{"formula": "clean Si(111)-2×2 with adatoms", "case": "reaction Ga(CH3)3(g) → Ga(CH3)2* + CH3* (dissociative adsorption; Ga(CH3)2 goes to the Si rest atom and CH3 to the Si adatom) at an adatom and the nearest rest atom (bare Si and bare Si), 1.54 nm² cell", "xc": "r2SCAN+rVV10", "outward dipole moment of the cell at the transition state relative to the unreacted surface [e Å]": 0.06, "Hirshfeld charge on the reacting Ga atom in the transition state [e]": 0.29, "Hirshfeld charge on the reacting C atom in the transition state [e]": -0.20, "change in the cell's outward dipole (with the products adsorbed, from the surface before the step) [e Å]": 0.41}